According to r2SCAN, Pb2SeTe (P3m1) (at 0.5 GPa) has a lowest zone-centre optic mode frequency (negative when imaginary) of 17.75 cm⁻¹.